Computed values

mBJ predicts that GeMg2N4Sn (Pc) (+1.5% (100) biaxial strain) has a hole mass (harmonic mean over directions) of 0.753 m_e.